Nb$_3$W$_6$Mo$_2$ [C2/m] / r²SCAN / Nb-site bond length averaged over the 8 nearest neighbours 2.771 angstrom